Calculated properties

formula, system, functional, remark, result
α-cristobalite SiO₂(101) surface with 4.9 single silanol groups/nm², "reaction O-Zr(C5H5)(OH)2* + H2O → O-Zr(OH)3* + CpH (co-reactant's ligand exchange; following O-H* + ZrCp(NMe2)3 → O-Zr(C5H5)(NMe2)2* + HNMe2 and then O-Zr(C5H5)(NMe2)2* + H2O → O-Zr(C5H5)(NMe2)(OH)* + HNMe2 and then O-Zr(C5H5)(NMe2)(OH)* + H2O → O-Zr(C5H5)(OH)2* + HNMe2; the grafted Zr is bonded to one O of the surface), 1.63 nm² cell", RPBE//r2SCAN+rVV10, not checked against measurements, "reactant adsorption energy (negative if bound) -0.03 eV; ΔE_rxn (separated reactants → separated products) -0.03 eV; E(separated products) − E(separated reactants) at the best site found -0.11 eV; ΔE (separated reactants → adsorbed products, before desorption) 0.11 eV; desorption energy of the gas-phase product -0.15 eV"
"Si0.5Ge0.5(100)-(2×1), with one H on each dimer atom", "etch step (*Ge)2(*SiH)Ge• + SF6(g) → (*Ge)2(*SiH)GeF + SF5(g) (the dangling bond taking F from SF6), 1.22 nm² cell", RPBE//r2SCAN+rVV10, not checked against measurements; one random arrangement of the alloy, reactant adsorption energy (negative if bound) 0.16 eV; ΔE (separated reactants → separated products) -0.86 eV; energy of the adsorbed products relative to the separated reactants -0.72 eV; desorption energy of the gas-phase product -0.14 eV
hydrogen-terminated 4H-SiC(0001) with one Si-H bond per top-layer Si atom, "etch step (*C)3SiH + H2O2(g) → (*C)2SiH(OH) + *C(OH) (H2O2 breaking the Si-C back bond), 0.98 nm² cell", HSE06-D3(BJ)//r2SCAN+rVV10, not checked against measurements; on the hexagonally stacked one of this polytype's two terraces, reactant adsorption energy (negative if bound) -0.17 eV
"hydroxylated rutile SnO2(110), with 4.7 terminal OH and 4.7 bridging OH per nm²", "reaction O-H* + SnMe4 → O-SnMe3* + CH4 (first ligand exchange), 1.29 nm² cell", RPBE//r2SCAN+rVV10, not checked against measurements; sensitive to the slab's thickness, "adsorption energy before reaction (negative if bound) 0.35 eV; ΔE_rxn from the separated reactants to the separated products -0.09 eV; reaction energy ΔE, separated reactants → adsorbed products (before desorption) 0.01 eV; desorption energy of the gaseous product -0.10 eV"
hydroxylated β-Ga₂O₃(010) with 5.8 terminal and 5.8 bridging OH/nm², "reaction OH* + AcOH → OAc* + H2O (surface group's replacement), 1.37 nm² cell", HSE06-D3(BJ)//r2SCAN+rVV10, not checked against measurements, "adsorption energy before reaction (negative if bound) -1.23 eV; ΔE_rxn from the separated reactants to the separated products -0.59 eV; reaction energy ΔE, separated reactants → adsorbed products (before desorption) -1.24 eV; desorption energy of the gaseous product 0.64 eV"
β-Si3N4(0001) with 6.0 NH2 and 6.0 NH per nm², "reaction N-H* + Sn(tBu)(NMe2)3 → N-Sn(tBu)(NMe2)2* + HNMe2 (first ligand exchange), 1.50 nm² cell", RPBE//r2SCAN+rVV10, not checked against measurements, "reactant adsorption energy (negative if bound) 0.43 eV; ΔE_rxn (separated reactants → separated products) 0.49 eV; ΔE (separated reactants → adsorbed products, before desorption) 2.38 eV"
a-InGaZnO₄ (6.9 OH/nm²), "reaction O-ZnMe* + H2O → O-Zn(OH)* + CH4 (co-reactant's ligand exchange; following O-H* + ZnMe2 → O-ZnMe* + CH4; the grafted Zn is bonded to two O of the surface), 1.16 nm² cell", r2SCAN+rVV10, not checked against measurements; one patch of a glass that a learned potential made, "reactant adsorption energy (negative if bound) -1.05 eV; ΔE_rxn (separated reactants → separated products) -0.38 eV; E(separated products) − E(separated reactants) at the best site found -0.86 eV; ΔE (separated reactants → adsorbed products, before desorption) -0.72 eV; desorption energy of the gas-phase product 0.33 eV"
AlN (10-10) facet with one Al–NH₂ bond per top Al and one N–H bond per top N, "reaction N-AlMeCl* + NH2 → N-AlCl(NH2)* + Me (ligand's substitution by a radical; following N-H* + AlMe2Cl → N-AlMeCl* + CH4; the grafted Al is bonded to one N and one NH2 of the surface), 0.93 nm² cell", RPBE//r2SCAN+rVV10, not checked against measurements; no other adsorption site was searched, reactant adsorption energy (negative if bound) -0.01 eV
m-HfO₂(-111) chlorinated to 9.2 Cl per nm², "ligand transfer Cl* + Hdmae → dmae* + HCl (dmae = 2-dimethylaminoethoxide), which hands dmae to a top Hf atom (originally bonded to 4 O and 3 Cl), 1.31 nm² cell", ωB97M-V//r2SCAN+rVV10, not checked against measurements; includes the strain of a crowded layer, adsorption energy before reaction (negative if bound) -0.82 eV
bare Al(111) facet, "reaction ZnEt2 → ZnEt* + Et* (dissociative adsorption), 1.10 nm² cell", r2SCAN+rVV10, not checked against measurements, adsorption energy before reaction (negative if bound) -0.76 eV; ΔE_rxn from the separated reactants to the product -1.15 eV
uncovered Au(111) surface, "etch step CH3F(g) → CH3 (on 1 Au) + F (on 2 Au) (CH3F breaking its C-F bond), 1.16 nm² cell", r2SCAN+rVV10, not checked against measurements, adsorption energy before reaction (negative if bound) -0.25 eV; ΔE from the separated reactants to the product 0.48 eV
(2×1) dimer reconstruction of silicon (100) bearing one chemisorbed hydrogen atom on each dimer atom, "reaction Si-H* + SiH2Me2 → Si-SiHMe2* + H2 (ligand exchange on a hydrogen-ended surface), 1.18 nm² cell", HSE06-D3(BJ)//r2SCAN+rVV10 with a ωB97M-V cluster correction, not checked against measurements, "reactant adsorption energy (negative if bound) -0.37 eV; ΔE_rxn (separated reactants → separated products) -0.21 eV; ΔE (separated reactants → adsorbed products, before desorption) -0.24 eV; desorption energy of the gas-phase product 0.03 eV"
InF₃(01-12), "ligand transfer F* + AlCl(CH3)2 → Cl* + AlF(CH3)2, which hands Cl to a top In atom (originally bonded to 6 F; already with 1 Cl in place of as many F), 1.17 nm² cell", r2SCAN+rVV10, not checked against measurements, adsorption energy before reaction (negative if bound) -2.17 eV
bixbyite-structure In₂O₃(111) surface hydroxylated with 3.4 bridge-bonded OH per nm², "reaction OH* + HCOOH → O2CH* + H2O (surface group's replacement), 1.78 nm² cell", ωB97M-V//r2SCAN+rVV10, not checked against measurements; a more strongly bound state lies off this path, adsorption energy before reaction (negative if bound) -0.87 eV
GaN(0001) with 0.75 ML Cl (relative to top-layer Ga), "ligand transfer Cl* + Hacac → acac* + HCl, which hands acac to a top Ga atom (originally bonded to 3 N and 2 Cl), 1.05 nm² cell", rev-vdW-DF2//r2SCAN+rVV10, not checked against measurements; the polar slab has an unscreened field, adsorption energy before reaction (negative if bound) -0.40 eV
(111) surface of germanium with every outermost atom terminated by a single hydrogen atom, "etch step (*Ge)SiI3 + HF(g) → *GeH + SiI3F(g) (HF breaking the last Si-Ge back bond), 1.25 nm² cell", rev-vdW-DF2//r2SCAN+rVV10, not checked against measurements, reactant adsorption energy (negative if bound) -0.22 eV; ΔE (separated reactants → separated products) -0.42 eV; energy of the adsorbed products relative to the separated reactants -0.78 eV; desorption energy of the gas-phase product 0.35 eV